First-principles data

At the DFT (r2SCAN) level, the (11-26) surface of Ti3Ru4Si (R-3m) shows a surface energy of 3.1 J/m².

At the DFT (r2SCAN) level, the (11-21) surface of magnesium zinc sulfide MgZn4S5 (P3m1) shows a surface energy of 0.6 J/m².

At the DFT (r2SCAN) level, the monoclinic BiO3Sc(111) surface shows a surface energy of 0.8 J/m².

According to DFT (r2SCAN), the (210) surface of magnesium cadmium selenide Mg3CdSe4 (Pmn21) has a surface energy of 0.5 J/m².

At the r²SCAN+rVV10 level, the (101) surface of Cd(H2PO2)2 (C2/c) shows a surface energy of 0.3 J/m².

At the DFT (r2SCAN) level, the (100) surface of WMn2Ni9 (P4/mmm) shows a surface energy of 2.6 J/m².

According to DFT (r2SCAN), the O6SiSrTe(2-1-12) surface (P312) has a surface energy of 1.0 J/m².

According to DFT (r2SCAN), the (101) surface of LuCu2O4 (I41/a) (remark: may be polar) has a surface energy of 1.6 J/m².

According to DFT (r2SCAN), the (211) surface of barium scandium oxide Ba2Sc2O5 (Ima2) has a surface energy of 0.9 J/m².

According to DFT (r2SCAN), the (211) surface of iron copper germanide Fe2CuGe2 (Pmma) has a surface energy of 1.5 J/m².

At the DFT (r2SCAN) level, the (111) surface of calcium aluminum tantalum oxide Ca2AlTaO6 (P21/c) shows a surface energy of 1.6 J/m².

At the DFT (r2SCAN) level, the (01-15) surface of yttrium zirconium nitride Y3ZrN4 (R-3m) shows a surface energy of 1.6 J/m².

According to DFT (r2SCAN), the BCFe6(210) surface (Pmc21) has a surface energy of 2.3 J/m².

At the DFT (r2SCAN) level, the (100) surface of MgGa2SnN4 (Pmn21) shows a surface energy of 1.8 J/m².

At the DFT (r2SCAN) level, the (21-30) surface of hafnium tin carbide Hf5Sn3C (P63/mcm) shows a surface energy of 1.5 J/m².

At the DFT (r2SCAN) level, the Cr3La2O12SbSr2(11-3) surface (C2/m) shows a surface energy of 1.5 J/m².

According to DFT (r2SCAN), the (20-1) surface of nickel palladium germanide Ni7PdGe8 (P-1) (spin polarisation off) has a surface energy of 1.3 J/m².

According to r²SCAN+rVV10, the (101) surface of Mg2Hg intermetallic (Pnma) has a surface energy of 0.9 J/m².

At the DFT (r2SCAN) level, the (010) surface of K3Tl3Bi2 intermetallic (Cmcm) shows a surface energy of 0.2 J/m².

At the DFT (r2SCAN) level, the (121) surface of sinhalite (AlBMgO4) shows a surface energy of 1.6 J/m².

According to r²SCAN+rVV10, the (121) surface of silver gallium aluminum telluride Ag2GaAlTe4 (I-4) has a surface energy of 0.5 J/m².

According to r²SCAN+rVV10, the defect chalcopyrite Al2Se4Zn(102) surface has a surface energy of 0.8 J/m².

According to DFT (r2SCAN), the (001) surface of manganese cobalt germanide Mn3Co4Ge6 (Cmm2) has a surface energy of 1.3 J/m².

At the DFT (r2SCAN) level, the (111) surface of Hg4In3 intermetallic (P-1) shows a surface energy of 0.3 J/m².

According to DFT (r2SCAN), the (10-11) surface of indium titanium nitride InTi4N3 (P63/mmc) has a surface energy of 1.9 J/m².

According to r²SCAN+rVV10, the (310) surface of rutile GeO2 (P42/mnm) has a surface energy of 1.7 J/m².

According to DFT (r2SCAN), the (011) surface of yttrium iron boride YFe5B2 (Immm) has a surface energy of 2.5 J/m².

At the DFT (r2SCAN) level, the (301) surface of tantalum rhenium boride Ta2ReB2 (P4/mbm) shows a surface energy of 3.5 J/m².

At the DFT (r2SCAN) level, the (100) surface of Mn2CuAl3 intermetallic (Cmmm) shows a surface energy of 1.7 J/m².

According to DFT (LDA), the (001) surface of Y4Mg3Ir2 (P2/m) has a surface energy of 0.9 J/m².

At the DFT (r2SCAN) level, the (130) surface of palladium telluride Pd3Te2 (Cmcm) shows a surface energy of 0.5 J/m².

At the r²SCAN+U level, the (110) surface of Ni5GeO4(BO3)2 (Pmc21) shows a surface energy of 1.1 J/m².